First-principles data

* non-crystalline SiCN hydrogenated to 39 at.% H (cell formula Si₃₆N₂₂C₂₈H₅₄), reaction Si-H + HBr → Si-Br + H2 of one molecule with one Si-H bond, lowest value found among bonds of this type: r2SCAN+rVV10 (remark: barely checked against measurements; the glass is a bond-switching model; probably about 0.2 eV too low, to judge by coupled cluster on molecules) E_TS (vs. free gas + empty glass) 0.32 eV
* pristine (100) surface of TiN, reaction [C2H3O2]* + Mo(NtBu)2(NMe2)2 → NMe2* + [C2H3O2]Mo(NtBu)2(NMe2)* (Mo(NtBu)2(NMe2)2 = bis(tert-butylimido)bis(dimethylamido)molybdenum) at a full inhibitor layer of acetic acid (bound by AcOH → C2H3O2* + ½ H2; 5.6 per nm²), cell footprint 1.78 nm²: rev-vdW-DF2//r2SCAN+rVV10 (remark: not checked against measurements; from a constrained structure, not a true saddle) transition-state energy relative to the separated reactants 3.74 eV
* amorphous SiO₂ with 4.1 OH/nm², reaction O-H* + Ru(chd)(CO)3 → O-Ru(CO)3(chd·H)* (Ru(chd)(CO)3 = tricarbonyl(1,3-cyclohexadiene)ruthenium) at a full inhibitor layer of acetic acid (bound by AcOH + OH* → C2H3O2* + H2O; 3.4 per nm²), less one molecule per cell,, cell footprint 1.45 nm²: ωB97M-V//r2SCAN+rVV10 (remark: not checked against measurements; an unconfirmed saddle; one patch of a glass that a learned potential made; the slab has a lower form) transition-state energy relative to the separated reactants 0.77 eV, activation barrier from the adsorbed state 1.52 eV, transition-state destabilization by the inhibitor (positive if raised), inhibited minus uninhibited surface at their respective best sites 0.87 eV
* pristine C54-TiSi₂(001), reaction Ru(tmm)(CO)3 → Ru(tmm)(CO)2* + CO* (Ru(tmm)(CO)3 = tricarbonyl(trimethylenemethane)ruthenium) at a full inhibitor layer of 3-hexyne (bound by hexyne → C6H9* + H*; 2.6 per nm²), less one molecule per cell,, cell footprint 1.57 nm²: r2SCAN+rVV10 (remark: not checked against measurements; the slab has a lower form) transition-state energy relative to the separated reactants -1.14 eV, transition-state destabilization by the inhibitor (positive if raised), inhibited minus uninhibited surface at their respective best sites 1.25 eV
* clean Ru(0001), reaction HfCp2Cl2 → C10H9Cl2Hf* + H* (by C-H scission; HfCp2Cl2 = dichlorobis(cyclopentadienyl)hafnium) at a full inhibitor layer of acetylacetone (enol) (bound by Hacac → C5H7O2* + ½ H2; 2.5 per nm²), less one molecule per cell,, cell footprint 1.57 nm²: rev-vdW-DF2//r2SCAN+rVV10 (remark: not checked against measurements) transition-state energy relative to the separated reactants 0.01 eV, activation barrier from the adsorbed state 0.90 eV, transition-state destabilization by the inhibitor (positive if raised), inhibited minus uninhibited surface at their respective best sites 1.62 eV, energy of the adsorbed products relative to the separated reactants -0.29 eV
* amorphous Si₃N₄, surface groups: 4.3 NH₂/nm² + 4.3 NH/nm², reaction N-H* + MoO2Cl2 → N-MoO2Cl* + HCl at a full inhibitor layer of 1,2,4-triazole (bound by triazole + NH2* → C2H2N3* + NH3; 3.4 per nm²), less one molecule per cell,, cell footprint 1.16 nm²: r2SCAN+rVV10 (remark: not checked against measurements; its edge-sharing tetrahedra may be unusually reactive; one patch of a glass that a learned potential made; the slab has a lower form) transition-state energy relative to the separated reactants 0.26 eV, activation barrier from the adsorbed state 1.71 eV, energy of the adsorbed products relative to the separated reactants 0.18 eV, ΔE, separated reactants → separated products 0.47 eV
* amorphous Al₂O₃ with 7.2 OH/nm², reaction Mo(CO)6 → Mo(CO)5* + CO at a full inhibitor layer of 1-octanethiol (bound by OctSH + OH* → C8H17S* + H2O; 4.5 per nm²), less one molecule per cell,, cell footprint 1.11 nm²: HSE06-D3(BJ)//r2SCAN+rVV10 (remark: not checked against measurements; from a constrained structure, not a true saddle; one patch of a glass that a learned potential made; the slab has a lower form) transition-state energy relative to the separated reactants 4.12 eV, activation barrier from the adsorbed state 4.63 eV
* organosilicate glass (SiCOH) with one methyl group to each Si (modelled as Si22C22O33H66), reaction Si-O + NH3 → Si-NH2 + H-O of one molecule with one Si-O bond, at one 1.63 Å bond picked for a low transition state, with the attacked Si bonded to 3 O and 1 C, and the leaving O to 2 Si at an angle of 140° to the bond: r2SCAN on r2SCAN+rVV10 geometries (remark: barely checked against measurements; the glass is a bond-switching model; probably about 0.2 eV too low, to judge by coupled cluster on molecules) E_TS (vs. free gas + empty glass) 1.24 eV
* hydrogenated amorphous silicon nitride (SiN:H) with 20% H (modelled as Si44N62H26), reaction Si-H + H2O → Si-OH + H2 of one molecule with one Si-H bond, at one 1.49 Å bond picked for a low transition state, with the attacked Si bonded to 1 H and 3 N, and the leaving H to 1 Si: r2SCAN+rVV10 (remark: barely checked against measurements; the glass is a bond-switching model; probably about 0.2 eV too low, to judge by coupled cluster on molecules) E_TS (vs. free gas + empty glass) 0.61 eV, reaction barrier measured from the molecule's most stable state beside the bond 0.49 eV
* amorphous Ta₂O₅ with 4.7 OH/nm², reaction [C4H9O3P]H* + Ru(EtCp)2 → [C4H9O3P]Ru(EtCp)* + EtCpH (Ru(EtCp)2 = bis(ethylcyclopentadienyl)ruthenium) at a full inhibitor layer of butylphosphonic acid (bound by BuPO3H2 + OH* → PC4H10O3* + H2O; 4.7 per nm²), cell footprint 1.27 nm²: rev-vdW-DF2//r2SCAN+rVV10 (remark: not checked against measurements; from a constrained structure, not a true saddle; one patch of a glass that a learned potential made; the slab has a lower form) transition-state energy relative to the separated reactants 5.53 eV, activation barrier from the adsorbed state 6.15 eV
* clean W(110), reaction Hf(OtBu)4 → C16H35HfO4* + H* (by C-H scission; Hf(OtBu)4 = tetrakis(tert-butoxo)hafnium) at a full inhibitor layer of 3-hexyne (bound by hexyne → C6H9* + ½ H2; 3.4 per nm²), cell footprint 1.48 nm²: r2SCAN+rVV10 (remark: not checked against measurements) transition-state energy relative to the separated reactants 1.98 eV, activation barrier from the adsorbed state 2.84 eV, transition-state destabilization by the inhibitor (positive if raised), inhibited minus uninhibited surface at their respective best sites 4.89 eV, energy of the adsorbed products relative to the separated reactants 1.40 eV
* Cu2O(100) with 5.6 bridging OH per nm² (a model of copper's native oxide), reaction O-H* + Ru(tmm)(CO)3 → O-Ru(CO)3(tmm·H)* (Ru(tmm)(CO)3 = tricarbonyl(trimethylenemethane)ruthenium) at a full inhibitor layer of acetylacetone (enol) (bound by Hacac + OH* → C5H7O2* + H2O; 2.8 per nm²), less one molecule per cell,, 1.43 nm² cell: optB88-vdW//r2SCAN+rVV10 (remark: not checked against measurements) transition-state energy relative to the separated reactants 0.53 eV, activation barrier from the adsorbed state 1.33 eV, transition-state destabilization by the inhibitor (positive if raised), inhibited minus uninhibited surface at their respective best sites 0.36 eV, energy of the adsorbed products relative to the separated reactants -0.14 eV
* wz-CoO(0001) with 5.7 bridging OH nm⁻², as a model of the native oxide on cobalt, reaction [C5H7O2]* + Ru(tmm)(CO)3 → [C5H7O2]Ru(tmm)(CO)2* + CO (Ru(tmm)(CO)3 = tricarbonyl(trimethylenemethane)ruthenium) at a full inhibitor layer of acetylacetone (enol) (bound by Hacac + OH* → C5H7O2* + H2O; 2.8 per nm²), less one molecule per cell,, cell footprint 1.40 nm²: HSE06-D3(BJ)//r2SCAN+rVV10 (remark: not checked against measurements; a higher saddle may lie on the way) transition-state energy relative to the separated reactants 2.06 eV, activation barrier from the adsorbed state 2.72 eV
* hydroxylated m-ZrO₂(1̄11) slab carrying 4.5 bridging OH per nm², reaction Zr(NMe2)4 → Zr(NMe2)3* + NMe2* (Zr(NMe2)4 = tetrakis(dimethylamido)zirconium) at a full inhibitor layer of bis(dimethylamino)dimethylsilane (bound by SiMe2(NMe2)2 + H* → SiC4H12N* + C2H7N; 2.3 per nm²), cell footprint 1.33 nm²: r2SCAN+rVV10 (remark: not checked against measurements; from a constrained structure, not a true saddle; the reference layer relaxed to a lower form) transition-state energy relative to the separated reactants 4.62 eV, activation barrier from the adsorbed state 5.24 eV, transition-state destabilization by the inhibitor (positive if raised), inhibited minus uninhibited surface at their respective best sites 6.26 eV
* amorphous HfO2 with 6.7 OH per nm², reaction [C4H10O3P]H* + HfCl4 → [C4H10O3P]HfCl3* + HCl at a full inhibitor layer of butylphosphonic acid (bound by BuPO3H2 + OH* → PC4H10O3* + H2O; 3.3 per nm²), 1.19 nm² cell: HSE06-D3(BJ)//r2SCAN+rVV10 (remark: not checked against measurements; an unconfirmed saddle; one patch of a glass that a learned potential made) transition-state energy relative to the separated reactants -0.82 eV, activation barrier from the adsorbed state 0.54 eV
* Cl-covered Si(001)-2×1, reaction SiH2(g) + Cl* → SiH2Cl* (insertion in a surface bond) at a surface Ge atom next to Ge, 2.36 nm² cell: ωB97M-V//r2SCAN+rVV10 with a CCSD(T) cluster correction (remark: not checked against measurements; a lower path may exist; a structure isn't fully relaxed) transition-state energy relative to the separated reactants -1.55 eV
* Si(100)-(2×1):H with one H per dimer atom, reaction [C4H9O3P]H* + Ru(EtCp)2 → [C4H9O3P]Ru(EtCp)* + EtCpH (Ru(EtCp)2 = bis(ethylcyclopentadienyl)ruthenium) at a full inhibitor layer of butylphosphonic acid (bound by BuPO3H2 + H* → PC4H10O3* + H2; 5.1 per nm²), cell footprint 1.18 nm²: rev-vdW-DF2//r2SCAN+rVV10 (remark: not checked against measurements; from a constrained structure, not a true saddle) transition-state energy relative to the separated reactants 6.26 eV, activation barrier from the adsorbed state 6.82 eV
* amorphous TiO2 with 4.1 OH per nm², reaction O-H* + Ti(NMe2)4 → O-Ti(NMe2)3* + HNMe2 (Ti(NMe2)4 = tetrakis(dimethylamido)titanium) at a full inhibitor layer of butanethiol (bound by BuSH + OH* → C4H9S* + H2O; 2.7 per nm²), less one molecule per cell,, 1.46 nm² cell: rev-vdW-DF2//r2SCAN+rVV10 (remark: not checked against measurements; one patch of a glass that a learned potential made) transition-state energy relative to the separated reactants -0.94 eV, activation barrier from the adsorbed state 0.39 eV, energy of the adsorbed products relative to the separated reactants -1.87 eV, ΔE, separated reactants → separated products -1.40 eV
* Zr₂Al₂O₇ in non-crystalline form, reaction Zr-O + H2O → Zr-OH + H-O of one molecule with one Zr-O bond, for one 2.18 Å Zr–O bond chosen for its low-energy transition state, attacked Zr coordinated by 6 O, leaving O by 3 Zr, Zr–O–Zr angles 104° and 133° to that bond: r2SCAN on r2SCAN+rVV10 geometries (remark: barely checked against measurements; a learned potential made the glass; other bonds change too; probably about 0.2 eV too low, to judge by coupled cluster on molecules; the search is unsure in glasses with a metal; the attacked bond doesn't fully break; a higher saddle may lie on the way) E_TS (vs. free gas + empty glass) 0.20 eV
* non-crystalline SiCN hydrogenated to 21 at.% H (cell formula Si₄₆N₃₂C₂₆H₂₈), reaction Si-C + H2O → Si-OH + H-C of one molecule with one Si-C bond, one typical bond, r = 1.9 Å, θ(Si–C–X) = 107°/110°/112°, nearest neighbors of attacked Si: 2 N and 2 C, of leaving C: 2 H and 2 Si: rev-vdW-DF2 on r2SCAN+rVV10 geometries (remark: barely checked against measurements; the glass is a bond-switching model; this glass's gap and easiest reactions may be those of defects; probably about 0.2 eV too low, to judge by coupled cluster on molecules) E_TS (vs. free gas + empty glass) 2.46 eV
* clean Mo(110), reaction MoCl5 → MoCl4* + Cl* at a full inhibitor layer of benzenethiol (bound by PhSH → C6H5* + S* + ½ H2; 2.0 per nm²), less one molecule per cell,, cell footprint 1.54 nm²: rev-vdW-DF2//r2SCAN+rVV10 (remark: not checked against measurements; from a constrained structure, not a true saddle) transition-state energy relative to the separated reactants -6.28 eV
* amorphous WO₃ with 4.1 OH/nm² (model of the native oxide on W), reaction [C4H12NSi]H* + Ru(EtCp)2 → [C4H12NSi]Ru(EtCp)* + EtCpH (Ru(EtCp)2 = bis(ethylcyclopentadienyl)ruthenium) at a full inhibitor layer of bis(dimethylamino)dimethylsilane (bound by SiMe2(NMe2)2 + 2 H* → SiC4H13N* + C2H7N; 2.0 per nm²), less one molecule per cell,, cell footprint 1.46 nm²: rev-vdW-DF2//r2SCAN+rVV10 (remark: not checked against measurements; one patch of a glass that a learned potential made) transition-state energy relative to the separated reactants 2.45 eV, activation barrier from the adsorbed state 3.46 eV, energy of the adsorbed products relative to the separated reactants 1.51 eV